First-principles data

Formula; Case; Method; Remark; Site-averaged aa component of the Ga Born effective charge tensor [e]; Mean Born effective charge Z*bb of Ga [e]; Born effective charge along c averaged over all Ga ions [e]; Site-averaged aa component of the O Born effective charge tensor [e]; Mean Born effective charge Z*bb of O [e]; Born effective charge along c averaged over all O ions [e]
perovskite SrZrO3 with 1 Ga for Zr and 1 F for O in 8 formula units; lowest arrangement found, stress-free, space group P1, pseudocubic axes a ≤ b ≤ c; PBEsol on r2SCAN+rVV10 geometries; not checked against measurements; 3.96; 4.00; 3.28; -2.76; -2.76; -2.64